First-principles data

intermetallic La2Li3AlPb4 (P-4m2, #115) was studied in PET-OMat-S (machine-learned potential), where its frequency of the lowest Γ-point optical mode (negative values denote imaginary frequencies) equals 38.70 cm⁻¹.

Within PET-OMat-S (machine-learned potential), intermetallic Cu4Rh2NiAl7 (C2/m, #12) is found to have a frequency of the lowest Γ-point optical mode (negative values denote imaginary frequencies) of 78.15 cm⁻¹.